Calculated properties

| Crystal | Symmetry | System | Theory | Result |
|---|---|---|---|---|
| Ga$_{7}$As$_{4}$Sb$_{3}$ | R3 | - | DFT-PBE | cell parameter a 11.13 Å; c-axis lattice parameter 10.33 Å |
| GaIn$_{4}$As$_{4}$Sb | R3m | - | DFT-PBEsol | cell parameter a 4.309 Å; c-axis lattice parameter 52.71 Å; density 5.585 g cm⁻³; average nearest-neighbor distance ⟨d$_{NN}$⟩ 2.600 Å; minimum atomic pair distance r$_{min}$ 2.455 Å |
| Sn$_{2}$Ir | Fm$\bar{3}$m | Sb substituting for Sn (Sb$_\text{Sn}$), doped with 25% antimony | DFT-PBEsol | cell parameter a 6.348 Å; ⟨d$_{NN}$⟩ (dopant site, 4-fold coordination) 2.738 Å; relative change in mean atomic volume 0.493 % |
| NbCo2 | Fd-3m | V substituting for Nb, 1 in 8 | DFT-PBEsol | cell parameter a 6.613 Å; ⟨d$_{NN}$⟩ (dopant site, 16-fold coordination) 2.739 Å; relative change in mean atomic volume -1.137 % |